DFT results

PBE run on rocksalt NaF (#225) finished: lattice parameter a = 4.695 Å, density ρ = 2.695 g/cm³, average nearest-neighbor distance ⟨dNN⟩ = 2.348 Å, minimum first-shell distance around Na = 2.348 Å, maximum first-shell Na–neighbour separation r_max = 2.348 Å [measured: a = 4.62 Å (cubic), density 2.79 g/cm³ (cubic, single crystal, 298 K)]
PBEsol run on GeBiSbTe4, sheet finished: lattice parameter a = 4.229 Å, average nearest-neighbor distance ⟨dNN⟩ = 2.971 Å, geometric thickness (center to center of the outermost atoms) = 11.03 Å